Simulation summary

Hf3 Ir2 Sn3 [P-62m]
functional: r²SCAN
average volume of hafnium atoms by Bader partitioning: 13.8 Å³
average volume of iridium atoms by Bader partitioning: 23.2 Å³
average volume of tin atoms by Bader partitioning: 23.6 Å³

Mg4 N2 S1 [Cmcm]
functional: r²SCAN
average volume of magnesium atoms by Bader partitioning: 5.4 Å³
average volume of nitrogen atoms by Bader partitioning: 21.1 Å³
average volume of sulfur atoms by Bader partitioning: 28.9 Å³

O8 Pb1 Pt1 S2 [C2/m]
functional: r²SCAN
average volume of lead atoms by Bader partitioning: 20.9 Å³
average volume of platinum atoms by Bader partitioning: 23.1 Å³
average volume of sulfur atoms by Bader partitioning: 3.6 Å³
average volume of oxygen atoms by Bader partitioning: 14.9 Å³

Ba1 Br4 In1 Li1 [P21/m]
functional: r2SCAN+rVV10
average volume of lithium atoms by Bader partitioning: 3.6 Å³
average volume of barium atoms by Bader partitioning: 28.1 Å³
average volume of indium atoms by Bader partitioning: 30.6 Å³
average volume of bromine atoms by Bader partitioning: 39.0 Å³